Simulation summary

Si0.5Ge0.5(100)-(2×1), with one H on each dimer atom versus methylated amorphous SiO2 (a model of SiOCH), with 2.8 Si-CH3 and 1.4 OH per nm², initial uptake of tricarbonyl(2,3-dimethylbutadiene)ruthenium with no inhibitor, precursor partial pressure 10 Pa; transition-state theory on ωB97M-V//r2SCAN+rVV10 (no better than guessing on published processes) (remark: r2SCAN+rVV10 missed its lab check on sticking probabilities; first steps on ideal surfaces, not a film's selectivity; one patch of a glass that a learned potential made; the limits are for a further step that takes 1 s or no time; the slab may have a lower form; this approach missed its lab check on selectivity; uptake on H-terminated SiGe may be too low; uptake on SiOCH may be too low); lower bound on log₁₀ of the uptake rate on H-passivated SiGe relative to that on SiOCH (T = 250 °C) -2.8; lower bound on log₁₀ of the uptake rate on H-passivated SiGe relative to that on SiOCH (T = 350 °C) -1.9; upper bound on the difference in log10 uptake rate at 250 °C (H-terminated SiGe minus SiOCH) -1.2; upper bound on the difference in log10 uptake rate at 350 °C (H-terminated SiGe minus SiOCH) 0.8